Computed values

Compound; Space group; System; Functional; Static ε_r
MgZn₂S₂Se; P3m1; (0001)-plane biaxial strain: +1.5%; GGA-PBE; 9